crystal, symmetry, case, expt., functional, result
CaIr(BO3)2, R-3, at 300 K, -, r2SCAN meta-GGA, frequency below which heat is carried (50%) 77 cm-1; frequency below which heat is carried (90%) 180 cm-1
Pb2WO5, C2/m, electrons, -, r²SCAN+SOC, Seebeck coefficient at 600 K (doping 1e+18 per cm³) -616 μV/K; Seebeck coefficient at 600 K (doping 1e+19 per cm³) -418 μV/K; Seebeck coefficient at 600 K (doping 1e+20 per cm³) -224 μV/K; Seebeck coefficient at 600 K (doping 1e+21 per cm³) -56 μV/K
K2ZnSb(SH)S3, "P-1, #2", conduction electrons, -, r²SCAN+SOC, Seebeck coefficient at 900 K (doping 1e+18 per cm³) -730 μV/K; Seebeck coefficient at 900 K (doping 1e+19 per cm³) -532 μV/K; Seebeck coefficient at 900 K (doping 1e+20 per cm³) -335 μV/K; Seebeck coefficient at 900 K (doping 1e+21 per cm³) -148 μV/K
InSb-IV, Cmcm, -, "InSb (like A5): superconducting temperature 4.8 K (metastable, quenched from 170 kbar into liquid N2)", PBEsol+SOC, electron phonon coupling lambda 0.61; three lowest branches share of lambda 18 %; superconducting temperature 1.3 K; superconducting temperature anisotropic 1.3 K; superconducting temperature by McMillan's formula 1.5 K; superconducting temperature by Allen and Dynes formula 1.5 K